Compound	System	Functional	Remark	Result
α-cristobalite SiO2(101) surface with 4.9 single silanol groups per nm²	surface O atom (bonded to Si, and to Hf of the adsorbate; 0.3 Å below the adsorbate-free surface's top heavy atom) beside the adsorbed product of the step O-Hf(NEtMe)3* + H2O → O-Hf(NEtMe)2(OH)* + HNEtMe (earlier: Hf(NEtMe)4 binds at O-H and loses NEtMe as HNEtMe), 0.61 nm⁻² coverage	HSE06 ΔSCF on r²SCAN+rVV10 geometries	its lab check passed, but had no case like this; the product may have lower forms	O 1s XPS binding energy referred to the vacuum level of the surface before adsorption and calibrated to a single measured peak 536.38 eV; O 1s relative binding energy (substrate line set to zero) -1.57 eV
amorphous Al2O3 with 7.2 OH per nm²	surface O atom (bonded to 2 Al, and to Ti of the adsorbate; 1.7 Å below the adsorbate-free surface's top heavy atom) beside intact adsorbed TiI4, coverage 0.90 per nm²	PBEsol ΔSCF on r²SCAN+rVV10 geometries	its lab check passed, but had no case like this; one small patch, and a learned potential made the glass; the surface is metastable, as it has a lower form; partly dissociated, with a bond stretched by over 18%; a bond of the surface opens	O 1s XPS binding energy referred to the vacuum level of the surface before adsorption and calibrated to a single measured peak 535.51 eV; O 1s relative binding energy (substrate line set to zero) -0.53 eV
OH-terminated m-HfO2(-111) (terminal OH: 2.3 nm⁻², bridging OH: 2.3 nm⁻²)	surface O atom (bonded to Hf, and to Hf of the adsorbate; 0.3 Å above the adsorbate-free surface's top heavy atom; one of 2 alike) beside the adsorbed product of the step O-H* + (O)2Hf(NMe2)2* → (O)3Hf(NMe2)* + HNMe2 (earlier: Hf(NMe2)4 binds at O-H and loses NMe2 as HNMe2, then the grafted group loses NMe2 as HNMe2 to another O-H), 0.76 nm⁻² coverage	r²SCAN ΔSCF on r²SCAN+rVV10 geometries	its lab check passed, but had no case like this; the product may have lower forms	O 1s XPS binding energy referred to the vacuum level of the surface before adsorption and calibrated to a single measured peak 534.34 eV; O 1s relative binding energy (substrate line set to zero) -0.87 eV; initial-state contribution to the substrate-referenced oxygen 1s binding-energy shift -1.01 eV; final-state component of the O 1s CLS (referenced to the substrate line) 0.14 eV
O-precovered Ru(0001) (0.25 ML, hcp sites, 2×2)	surface O atom (bonded to Ru, and to C of the adsorbate; 0.9 Å above the adsorbate-free surface's top heavy atom) beside intact adsorbed thiophene, 0.99 nm⁻² coverage	RPBE ΔSCF on r²SCAN+rVV10 geometries	its lab check passed, but had no case like this; partly dissociated, with a bond stretched by over 18%; a bond of the surface opens	binding energy of the O 1s photoemission line (zero at the Fermi level, calibrated using one measured line) 530.29 eV
Mo(110), with half a layer of O in threefold hollows (2×1)	surface O atom (bonded to 3 Mo, and to Hf of the adsorbate; 0.1 Å above the adsorbate-free surface's top heavy atom; one of 2 alike) beside intact adsorbed HfF4, coverage 0.89 per nm²	r²SCAN ΔSCF on r²SCAN+rVV10 geometries	its lab check passed, but had no case like this	binding energy of the O 1s photoemission line (zero at the Fermi level, calibrated using one measured line) 530.64 eV
amorphous Si2N2O with 1.7 NH2, 3.4 OH and 3.4 NH per nm²	surface O atom (bonded to H and Si; 0.4 Å below the surface's top heavy atom)	PBEsol ΔSCF on r²SCAN+rVV10 geometries	its lab check passed, but had no case like this; one small patch, and a learned potential made the glass; the surface is metastable, as it has a lower form	O 1s binding energy (referenced to the vacuum level, calibrated to one measured line) 537.92 eV; O 1s relative binding energy (substrate line set to zero) 1.57 eV
bare monoclinic-phase ZrO2 (-111) substrate	surface O atom (bonded to 2 Zr, and to Hf of the adsorbate; 0.1 Å above the adsorbate-free surface's top heavy atom) beside the adsorbed product of the step HfCl4 → HfCl3* + Cl*, 0.75 nm⁻² coverage	r²SCAN ΔSCF on r²SCAN+rVV10 geometries	its lab check passed, but had no case like this; the product may have lower forms	O 1s XPS binding energy referred to the vacuum level of the surface before adsorption and calibrated to a single measured peak 535.40 eV; O 1s relative binding energy (substrate line set to zero) 0.25 eV; initial-state contribution to the substrate-referenced oxygen 1s binding-energy shift 0.08 eV; final-state component of the O 1s CLS (referenced to the substrate line) 0.17 eV
pristine p(2×2)-reconstructed Si(100) with buckled dimers	O atom (in CO; bonded to C) of reacted Mo(CO)6 (split into C5MoO5 (on Si) and CO (on Si)), 0.85 nm⁻² coverage	HSE06 ΔSCF on r²SCAN+rVV10 geometries	its lab check passed, but had no case like this; other products may be lower; less sure, as electrons probably drifted into a level that the hole pulls down	O 1s XPS binding energy referred to the vacuum level of the surface before adsorption and calibrated to a single measured peak 538.72 eV
Ir(111)-(2×2) with 0.25 ML of O in fcc sites	O atom (bonded to 2 O) of intact adsorbed O3, 0.98 nm⁻² coverage	PBEsol ΔSCF on r²SCAN+rVV10 geometries	at best metastable, as a reacted form is lower	binding energy of the O 1s photoemission line (zero at the Fermi level, calibrated using one measured line) 532.81 eV
a-InGaZnO4 (6.9 OH/nm²)	surface O atom (bonded to H and Ga, and to Al of the adsorbate; donating an H bond to O; 0.1 Å above the adsorbate-free surface's top heavy atom) beside intact adsorbed AlMe3, 0.86 nm⁻² coverage	r²SCAN ΔSCF on r²SCAN+rVV10 geometries	its lab check passed, but had no case like this; one small patch, and a learned potential made the glass; the surface is metastable, as it has a lower form; at best metastable, as a reacted form is lower	O 1s XPS binding energy referred to the vacuum level of the surface before adsorption and calibrated to a single measured peak 537.18 eV; O 1s relative binding energy (substrate line set to zero) 2.63 eV; initial-state contribution to the substrate-referenced oxygen 1s binding-energy shift 1.17 eV; final-state component of the O 1s CLS (referenced to the substrate line) 1.46 eV